Calculated properties

Within r²SCAN+U+rVV10, RbMnInCl4 (P21/m, no. 11) is found to have an average spin moment ms per Mn site including the moments it induces of 5 μB.

Li2UTe3 (C2/m, no. 12) was studied in r²SCAN+rVV10, where its density of states at the Fermi level equals 0.17 per eV per atom.

Within r²SCAN + spin-orbit coupling, C9H13AgBr2N4S (P-1, no. 2) is found to have a VB spin splitting of 0.00 meV, a spin-splitting parameter α of the valence band of 0.00 eV Å, a conduction-band spin splitting of 0.00 meV and a coefficient α of the linear-in-k spin splitting in the conduction band of 0.00 eV Å.

Ni6Cu5As (Immm) was studied in DFT-r2SCAN, where its number of 4p electrons per arsenic atom in filled states equals 3.8 and its arsenic 4p band centre (filled states only, Fermi level at zero) equals -5.72 eV.

Fr(O2)4 (Immm, no. 71) was studied in DFT-r2SCAN, where its hull distance equals 0.0 meV per atom, its density equals 3.87 g cm⁻³ and its formation energy with SOC equals -0.337 eV atom⁻¹.

Ce2Ni3ZnSi4 (P-4m2, no. 115) was studied in DFT-r2SCAN, where its average Bader volume of Ce equals 18.8 Å³, its average Bader volume of Ni equals 14.5 Å³, its average Bader volume of Zn equals 13.7 Å³ and its average Bader volume of Si equals 15.7 Å³.

Within r²SCAN + spin-orbit coupling, Bi2In4S9 (P-3c1) is found to have a r2SCAN Eg w/ SOC of 1.36 eV.

Pd2RhTe2 (Ibam) was studied in DFT-r2SCAN, where its average Bader volume of Pd equals 18.1 Å³, its average Bader volume of Rh equals 16.3 Å³ and its average Bader volume of Te equals 22.5 Å³.

Within r²SCAN+rVV10, Cs2Hg2MnCl4 (I4/mmm, no. 139) is found to have a net spin moment of 0.00 μ_B/atom.

Within r²SCAN+U, RbCu2(SO4)2(OH)·H2O (Cm, no. 8) is found to have a first-neighbor distance r(H–O) of 0.97 angstrom, a first-neighbor distance r(S–O) of 1.45 angstrom, a first-neighbor distance r(Cu–O) of 1.96 angstrom and a first-neighbor distance r(Rb–O) of 2.85 angstrom.

V6WMo (Amm2) was studied in DFT-r2SCAN, where its ρλ along the worst axis equals 15.0 ×10⁻¹⁶ Ω m².

Ba4GaBi8 (Pmm2, no. 25) was studied in r²SCAN+rVV10, where its first-neighbor distance r(Ga–Bi) equals 2.85 angstrom, its nearest-neighbour Bi–Bi distance equals 3.14 angstrom, its first-neighbor distance r(Ba–Bi) equals 3.53 angstrom and its first-neighbor distance r(Ba–Ga) equals 3.74 angstrom.

Within DFT-r2SCAN, Ac2TlIn (Fm-3m, no. 225) is found to have a calculated band gap of 0.00 eV.

Rb2CdI2Cl2 (Ama2, no. 40) was studied in r²SCAN+rVV10, where its electron band mass equals 0.49 mₑ.

Within DFT-r2SCAN, CaSc5 (Cm, no. 8) is found to have a density of states at the Fermi level of 0.75 per eV per atom.

In2Sn3S7 (P21/m, no. 11) was studied in r²SCAN shifted to the HSE06 gap, where its principal refractive index at 589 nm (axis inclined 33° to c) equals 3.20, its refractive index at 589 nm for light polarized along b equals 3.43 and its refractive index at 589 nm for light polarized at 17° to a equals 3.75.

Within DFT-r2SCAN, Sr3Al2Ge3 (Cmcm, no. 63) is found to have a B0 of 42 GPa.

Fe4Ir2AlSi (P-4m2, no. 115) was studied in DFT-r2SCAN, where its zz component of the Al electric-field-gradient tensor in its principal axis system equals -0.10 ×10²¹ V/m², its ηQ(Al) equals 0.00, its magnitude of the Al quadrupole coupling constant equals 0.355 MHz, its highest-frequency Al NQR line equals 0.107 MHz, its zz component of the Si electric-field-gradient tensor in its principal axis system equals 0.08 ×10²¹ V/m² and its ηQ(Si) equals 0.00.

Within DFT-r2SCAN, Nb3V5 (Cmmm, no. 65) is found to have a net spin moment of 0.00 μ_B/atom.

K2IrH2F8 (P21/c) was studied in DFT-r2SCAN, where its average Bader volume of K equals 19.3 Å³, its average Bader volume of Ir equals 12.2 Å³, its average Bader volume of H equals 1.0 Å³ and its average Bader volume of F equals 16.2 Å³.

MgZrIr2 (P4/mmm, no. 123) was studied in DFT-r2SCAN, where its real permittivity ε′ at 633 nm equals -0.61 and its imaginary part of the dielectric constant at a wavelength of 633 nm equals 27.

Within r²SCAN+rVV10, C20H22O6 (C2) is found to have a C46 of -2.9 GPa.

Sc5Ru4Cu (P4/mmm, no. 123) was studied in DFT-r2SCAN, where its number of 3d electrons per scandium atom in filled states equals 1.8, its scandium 3d band centre (filled states only, Fermi level at zero) equals -1.90 eV, its number of 4d electrons per ruthenium atom in filled states equals 7.6, its ruthenium 4d band centre (filled states only, Fermi level at zero) equals -1.78 eV, its number of 3d electrons per copper atom in filled states equals 9.7 and its copper 3d band centre (filled states only, Fermi level at zero) equals -3.42 eV.

Within DFT-r2SCAN, CaRhPtGa2 (I-4m2) is found to have an average Bader charge of Ca of 1.44 e, an average Bader charge of Rh of -0.65 e, an average Bader charge of Pt of -1.11 e and an average Bader charge of Ga of 0.16 e.

Mg15Fe (P-6m2, no. 187) was studied in DFT-r2SCAN, where its first-neighbor distance r(Mg–Fe) equals 3.02 angstrom and its nearest-neighbour Mg–Mg distance equals 3.07 angstrom.

Within r²SCAN+rVV10 shifted to the HSE06 gap, LiAgBr4 (C2/c) is found to have a refractive index at 589 nm for light polarized at 6° to a of 1.92, a refractive index at 589 nm for light polarized along b of 3.01 and a RI at 589 nm (close to the ab-plane normal) of 1.60.

Ra2Sc2O5 (Pbam, no. 55) was studied in DFT-r2SCAN, where its zz component of the Ra electric-field-gradient tensor in its principal axis system equals -19.3 ×10²¹ V/m², its ηQ(Ra) equals 0.85, its zz component of the Sc electric-field-gradient tensor in its principal axis system equals 4.59 ×10²¹ V/m², its ηQ(Sc) equals 0.14, its magnitude of the Sc quadrupole coupling constant equals 24.4 MHz and its highest-frequency Sc NQR line equals 5.22 MHz.

CsCuSb2Cl8 (P-1) was studied in r²SCAN+rVV10, where its cell volume per atom equals 29.6 A^3/atom.

Y2NiAu (Amm2, no. 38) was studied in DFT-r2SCAN, where its lightness (L*) equals 81, its color coordinate a* equals -3, its CIELAB yellow-blue coordinate b* equals 5 and its CIE 1976 a,b chroma equals 6.

Within DFT-r2SCAN, CrPd6Au5 (Immm, no. 71) is found to have a first-neighbor distance r(Pd–Au) of 2.76 angstrom and a first-neighbor distance r(Cr–Pd) of 2.78 angstrom.

Within DFT-r2SCAN, Sr3RhO6 (R-3, no. 148) is found to have a C11 of 159 GPa, a C12 of 69.9 GPa, a C13 of 76.3 GPa, a C33 of 122 GPa, a C44 of 27.9 GPa and a C14 of -0.6 GPa.

Rh5Ir4Pt (P4/mmm, no. 123) was studied in DFT-r2SCAN, where its DOS at EF with SOC equals 1.10 per eV per atom and its E_coh with spin-orbit coupling equals 5.74 eV atom⁻¹.